We ran r2SCAN ΔSCF on r2SCAN+rVV10 geometries on an F atom (bonded to Cl, and to Hf of the surface; F-Cl 1.85 Å, F-surface Hf 2.29 Å) of intact adsorbed ClF3 on clean monoclinic HfO<sub>2</sub>(-111) surface (adsorbate coverage of 0.76 per nm²) (remark: not checked against measurements; at best metastable, as a reacted form is lower) and found that its initial-state part of the F 1s shift (relative to F bonded to Cl in gaseous ClF3, 1.71 Å from its heavy neighbour) is 0.41 eV. When the gas-phase dissociative ionization e⁻ + LaCl2(NHtBu) → LaCl(NHtBu) + Cl⁺ + 2 e⁻ is calculated with CCSD(T)//ωB97X-D3(BJ) (remark: not checked against measurements), the 0 K thermochemical threshold energy is 18.18 eV.